Simulation summary

HSE06-D3(BJ)//r²SCAN+rVV10 run on α-cristobalite SiO2(101) with a single-silanol density of 4.9 nm⁻², reaction O-H* + Ti(OtBu)4 → O-Ti(OtBu)3* + tBuOH (first ligand exchange), cell area 1.63 nm² (remark: r2SCAN+rVV10 missed its lab check on barriers) finished: activation barrier (from the adsorbed state) = 0.55 eV, transition-state energy (relative to the separated reactants) = -0.79 eV, reverse barrier (from the adsorbed products) = 0.18 eV, overall barrier (largest rise from any state to a later one, desorption included) = 0.55 eV
PBEsol on HSE06 geometries run on ferroelectric orthorhombic HfO2, lanthanum–hydrogen defect pair (La_{Hf}–H_{i}), charge +1, spin 1/2, about C1 symmetry, nucleus: Hf with 7 O at 2.02 to 2.24 Å, 2.11 Å from the atom with the most spin (remark: a lower, rearranged state exists; the electron may be partly the host's own) finished: net spin on the atom (in its Voronoi cell) = -0.008 electrons
optB88-vdW//rev-vdW-DF2 run on dissociation of adsorbed N2O into adsorbed NO and N on N(CH3)2-precovered Mo(110) (4.5 N(CH3)2 per nm²), supercell area of 1.12 nm² (remark: the same calculation in rev-vdW-DF2 missed its lab check on clean surfaces' barriers; an adsorbed state may be short-lived; it may split as it lands; the layer rearranges into a higher form than its reference, and a lower one may exist; no saddle, as the path falls straight to the products) finished: energy of the proposed path's top above the adsorbed reactant = 0.14 eV
harmonic transition-state theory on r²SCAN+rVV10//rev-vdW-DF2 run on reaction Rh(C2H4)2(acac)* → Rh(CH3C(O)CHC(CH2)O)(C2H4)2* + H* on Rh(211) precovered with 1.7 acac per nm², 1.78 nm² cell, acac: acetylacetonate (remark: the same calculation in rev-vdW-DF2 missed its lab check on clean surfaces' barriers; the slab's lower magnetic state isn't used; may be too fast, as any rise to the separated fragments isn't counted) finished: log10 of the forward rate constant in s⁻¹ (200 °C) = 7.0, log10 of the forward rate constant in s⁻¹ (300 °C) = 8.1, log10 of the forward rate constant in s⁻¹ (400 °C) = 8.9
HSE06 ΔSCF on r²SCAN geometries run on In-Zn-O in the amorphous phase (In:Zn at. ratio 2:1), Zn atom (neighbours O at 2.11, 2.11, 2.16 and 2.37 Å; H at 1.59 Å; nearest metal Zn at 2.75 Å; 1.59 Å from the defect) at interstitial H (charge -1; as H on metal; nearest metals Zn at 1.6 Å, Zn at 2.2 Å, Zn at 2.7 Å, In at 2.8 Å and Zn at 3.0 Å) (remark: not checked against measurements; a learned potential made the glass; usually not the lowest form at this charge; includes a lasting rearrangement of the glass; without the cell's charged background, about 0.2 eV higher per unit of positive charge) finished: core-level Zn 2p binding-energy shift (relative to its element's mean in the defect-free film) = 0.44 eV
DD-r²SCAN run on diamond cubic Si in Fd-3m, sulfur–fluorine defect pair (S_{Si}–F_{i}), total spin moment of 0 μB in the +1 charge state and 1 μB in the 0 charge state (remark: it has rearranged away from the named sites; such values missed their lab check) finished: relaxation energy (charge +1, from the geometry of charge 0) = 0.02 eV, Huang Rhys factor (charge +1, from the geometry of charge 0) = 0.57, effective phonon energy (charge +1, along the +1/0 configuration coordinate) = 34 meV, relaxation energy (charge 0, from the geometry of charge +1) = 0.02 eV, Huang Rhys factor (charge 0, from the geometry of charge +1) = 0.53, effective phonon energy (charge 0, along the +1/0 configuration coordinate) = 32 meV
r²SCAN+rVV10//rev-vdW-DF2 run on the reaction SiClF3* → SiF3* + Cl* on Co/Si-terminated CoSi2(110) (remark: the same calculation in rev-vdW-DF2 missed its lab check) finished: activation barrier from the adsorbed reactant = 0.59 eV, energy of the transition state relative to the gas-phase reactant = 0.21 eV
rev-vdW-DF2 run on surface step SiH2Cl2* → SiHCl2* + H* on the Ni termination of δ-Ni2Si(100) (cell axes b < a < c) covered beforehand with 2.9 CH2CHCH2 per nm², supercell area of 1.05 nm² (remark: not checked against measurements; the layer rearranges into a higher form than its reference, and a lower one may exist) finished: reaction energy (each species adsorbed separately) = -0.09 eV
PBE0-D3(BJ)/SMD//B3LYP-D4 run on reaction of HF with In(NH2)2(NH3)–NHIn(NH2)2(NH3) (model compound for InN) that cleaves the In–N linkage in aqueous solution, 3 extra explicit H2O, [etchant] = 1 M, incoming ligand coordinates to the metal first (remark: this method missed its lab check; the change with temperature is unreliable; the metal has fewer neighbors than in many solids, so may react far more easily than its film; the metal may hold too few waters; ωB97M-V's barriers on metals are below measured ones; forms with a further bridge, which can be much lower, were left out) finished: log10 of the Eyring rate per bond in s⁻¹ (80 °C, 1 mol/L of etchant) = 5.2
r2SCAN run on rock-salt MgO, gallium–nitrogen defect pair (Ga_{Mg}–N_{O}), most stable configuration of each charge state (remark: the supercell may bias an open shell's anisotropy; not checked against measurements) finished: slope of the formation energy with tensile biaxial strain in the (001) plane (charge +1, Fermi level at the valence band top, minimum over orientations) = -49 meV/%, slope of the formation energy with tensile biaxial strain in the (001) plane (charge +1, Fermi level at the valence band top, maximum over orientations) = -25 meV/%, slope of the formation energy with tensile strain under uniaxial stress along [110] (charge +1, Fermi level at the valence band top, minimum over orientations) = -57 meV/%, slope of the formation energy with tensile strain under uniaxial stress along [110] (charge +1, Fermi level at the valence band top, maximum over orientations) = 11 meV/%
ωB97M-V//ωB97X-D3(BJ) run on gas-phase protolysis Ti(CH3)2Cp2 + N2H4 → Ti(NH2NH)(CH3)2Cp + CpH finished: Eckart tunneling factor at the highest transition state (100 °C) = 4.8, Eckart tunneling factor at the highest transition state (200 °C) = 2.4, Eckart tunneling factor at the highest transition state (300 °C) = 1.8, Eckart tunneling factor at the highest transition state (400 °C) = 1.5
optB88-vdW on rev-vdW-DF2 geometries run on bare anatase TiO2(101), ordered monolayer of the alcohol C10H5F17O (R-OH → RO* + H*, R = 1H,1H,2H,2H-perfluorodecyl, H* on a surface anion), 2.58 molecules per nm², 1 per cell (remark: this kind of calculation missed its lab check; such changes were mostly too negative; protons moved, so the layer isn't quite the equation's product) finished: change in work function on coating (the step in the vacuum level, with no band bending) = -0.94 eV